Simulation summary

Compound & Space group & Case & Theory & Remark & Result \\
\hline
TiSSe & Cc & - & GGA-PBEsol & - & mean atomic volume 25 Å3/atom \\
BaBiSe$_{2}$F & P4/nmm, tetragonal & - & HSE & - & calculated lowest direct band-gap energy E$_{dir}$ 1.059 eV; median optical transition energy E$_{med}$ 2.481 eV \\
CrTiN$_{2}$ & Pm, monoclinic & fixed CrWN$_{2}$ cell & GGA-PBEsol & - & mean density of states in a window of roughly ±0.4 eV centred on E$_{F}$ 0.542 states/eV per atom; largest atomic spin magnetic moment 1.988 Bohr magnetons \\
TiPt2Si6 & P-3m1 & on the lattice of TiNi2Si6 & HSE & - & calculated band gap 0.0 eV \\
CsAuBr2I & I4/mmm, no. 139 & - & GAM & - & calculated band gap 0.8 eV \\
Ga$_{3}$Al$_{3}$Sb$_{2}$PAs$_{3}$ & Cm, monoclinic & under uniaxial strain of +3% in the [100] direction, other dimensions fixed & HSE & - & calculated band gap 1.5 eV \\
NbMo$_{2}$SiC$_{4}$ & P3m1, trigonal & P3m1 ordered phase, 10% dissimilar pairs & r²SCAN & doubtful & unit-cell parameter c 22.41 angstrom \\
Ti$_{2}$CoPd$_{2}$Si$_{4}$ & P$\bar{3}$m1, trigonal & uniaxial strain ∥ [11$\bar{2}$0]: +1.6% & DFT-LDA & - & calculated band gap 0.0 eV \\
YSc$_{4}$InN$_{6}$ & P2/m, monoclinic & fixed YSc$_{4}$GaN$_{6}$ cell & HSE & - & calculated band gap 1.5 eV \\
Hf$_{2}$TiCrN$_{4}$ & Pmm2, orthorhombic & -0.8% isotropic strain within the (100) plane & SevenNet-l3i5 (machine-learned potential) & - & strain energy per atom 1.575 meV per atom; average in-plane stress (tensile positive) -2.987 GPa \\
Ca$_{3}$AsBrCl$_{2}$ & P4/mmm, tetragonal & fixed Ca$_{3}$PBrCl$_{2}$ cell & HSE & - & calculated lowest direct band-gap energy E$_{dir}$ 2.568 eV; Hill shear modulus 27.88 GPa; VRH-averaged elastic modulus E 69.13 GPa; elastic stiffness c11 100.6 GPa; elastic stiffness c12 13.70 GPa; elastic stiffness c13 15.44 GPa \\
MgHf$_{3}$Pt$_{2}$ & P4/mmm, tetragonal & - & MS-PBEl & - & calculated band gap 0.0 eV \\
Pt$_{2}$Al$_{3}$ & P6$_{3}$/mmc, hexagonal & at 3 GPa & GGA-PBEsol & - & mean atomic volume 17 Å3/atom \\
cubic tungsten carbide & - & - & WC & doubtful & ⟨v$_{F}$⟩ 7.375 10⁵ m/s \\
Mg2Sc2Mn & I4/mmm & - & GGA-PBEsol & - & D$_{calc}$ 3.243 g/cm3; mean nearest-neighbor separation 2.861 angstrom; lattice parameter a 3.165 angstrom; unit-cell parameter c 19.77 angstrom; average distance from the Mn site to its 8 nearest neighbors 2.691 angstrom \\
Cu7Si2 & P-3m1 & at 12 GPa & GGA-PBEsol & - & reflectivity R(λ = 589 nm) 44.94 %; refractive index at 589 nm 2.158; imaginary part of the refractive index at 589 nm 2.389; refractive index at 193 nm 1.572; imaginary part of the refractive index at 193 nm 1.983 \\